| Formula | System | Theory | Remark | Carbon-13 contact hyperfine coupling [MHz] | Axial component b of the carbon-13 hyperfine tensor (A∥ = a + 2b) [MHz] |
|---|---|---|---|---|---|
| 4H-carborundum | Al_{Si}-Al_{Si} associate, 4H polytype, charge 0, spin 1, on the quasi-cubic site of Si and the quasi-cubic site of Si, about Cs symmetry, nucleus: C with 2 Si at 1.83 to 1.84 Å and 2 Al at 1.98 to 1.99 Å, with the most spin | r2SCAN on HSE06 geometries | the ground state is unsure; probably depends on the cell's size; in a test radical the isotropic part was over 25% off the all-electron value | 17.1 | 10.3 |